Computed values

Compound, Symmetry, Functional, ρ [g/cm³], Decomposition energy ΔEd (compound minus competing phases) [meV per atom], Cohesive energy Ec [eV atom⁻¹]
TaO2I, Imm2, r²SCAN+rVV10, 7.10, 48, 6.20